DFT results

Sr3Ga2Ge4O14 [P321] by HSE06 → calculated smallest direct band-gap energy E_g,dir 4.70 eV, calculated band gap in the presence of spin-orbit coupling 4.52 eV